With r2SCAN (VASP, relaxed), we obtain for O hopping along Si⁰-Si³⁺-O at a Si(111)/SiO2 interface, model E (entry 33: Si-Si 2.43 Å, Si-O-Si 131°) an energy change in the hop of 6.57 eV and a migration barrier of 6.81 eV.